- monoclinic In<sub>2</sub>MnZr<sub>2</sub>S<sub>6</sub> (010) [C2/m, monoclinic], 5.4 Å thick: GGA-PBEsol (remark: not the ground state) largest on-site spin moment 2.617 μ_B